Computed values

* thermal Cu(dmap)2/H$_{2}$O$_{2}$ ALD process for Cu on Cu(111), doses: 10 Pa for 2 s then 100 Pa for 10 s, with 5 s purges, dmap: 1-dimethylamino-2-propoxide: a mean-field microkinetic model on r2SCAN+rVV10//rev-vdW-DF2 (worse than guessing on published processes) (remark: this model missed its lab check; deposition by the precursor itself is probably false at low temperatures; the precursor already loosens a ligand as it lands; the model has no sink for the precursor's carbon, so any that stays limits growth; saturation is unsure, as dense layers rebuild the surface; no growth of Cu, with solid CuO favoured; that may be false, as this functional puts deposition too far uphill) net growth per cycle (GPC) of Cu at 100 °C 0.00 atoms/nm², net growth per cycle (GPC) of Cu at 200 °C 0.080 atoms/nm²
* thermal ALD of CuAl2 on Al-terminated θ-CuAl2(001) from Cu(dmap)2, then AlH(CH3)2, doses: 10 Pa for 2 s then 100 Pa for 10 s, with 5 s purges, dmap: 1-dimethylamino-2-propoxide: a mean-field microkinetic model on r2SCAN+rVV10//rev-vdW-DF2 (worse than guessing on published processes) (remark: this model missed its lab check; the precursor already loosens a ligand as it lands; the model has no sink for the precursor's carbon, so any that stays limits growth; saturation is unsure, as dense layers rebuild the surface; the cycles deposit an excess of the co-reactant's metal, with solid Al2O3 favoured; the co-reactant alone keeps depositing its own metal; not yet steady) net growth per cycle (GPC) of Cu at 400 °C 0.056 atoms/nm²